DFT results

Li<sub>2</sub>PbO<sub>3</sub> (C2/c)
functional: r²SCAN
modulus of elasticity in shear: 53 GPa
Young modulus: 133 GPa

Ba<sub>2</sub>HoSbO<sub>6</sub> (Fm-3m)
functional: r²SCAN
modulus of elasticity in shear: 90 GPa
Young modulus: 225 GPa

CsRbC2 (Pnma)
functional: r²SCAN
modulus of elasticity in shear: 7 GPa
Young modulus: 18 GPa

Na3Sm2(BO3)3 (C2)
functional: r²SCAN
modulus of elasticity in shear: 35.6 GPa
Young modulus: 95.5 GPa

BaSn(BO<sub>3</sub>)<sub>2</sub> (Pa-3)
functional: r2SCAN+rVV10
modulus of elasticity in shear: 48.9 GPa
Young modulus: 130 GPa

SrPd2As2 (I4/mmm)
functional: r²SCAN
modulus of elasticity in shear: 38 GPa
Young modulus: 99 GPa

SrZrV<sub>2</sub>O<sub>8</sub> (I-4)
functional: r²SCAN
modulus of elasticity in shear: 57 GPa
Young modulus: 151 GPa

TmMgZn<sub>4</sub> (F-43m)
functional: r²SCAN
modulus of elasticity in shear: 38.4 GPa
Young modulus: 98.9 GPa

KHCO<sub>3</sub> (P1)
functional: r²SCAN
modulus of elasticity in shear: 11.4 GPa
Young modulus: 29.6 GPa

Be<sub>2</sub>(BO<sub>3</sub>)F (R32)
functional: r2SCAN+rVV10
modulus of elasticity in shear: 53.7 GPa
Young modulus: 142 GPa